Within MACE-MPA-0 (machine-learned potential), monoclinic FeCr2S2Se2 [C2/m] ((001) plane strained biaxially by -1.6%) is found to have an average volume per atom of 17.4 Å^3/atom.
Within PBEsol, trigonal PbHgTe2 [P3m1] is found to have a me* of 0.09 m_0.
Within GFN1-xTB (tight binding), monoclinic ordered In0.5Ga0.25Al0.25N [P2_1] (remark: without LO-TO splitting) is found to have an ω_max(Γ) of 492 cm^-1.
Experimentally, unstrained SnO2 (P42/mnm) has a band gap of 3.5 eV (approximate). Within HSE06@PBE, rutile stannic oxide [P4_2/mnm] ((110) plane strained biaxially by -2.4%) is found to have a theoretical band-gap energy of 2.86 eV.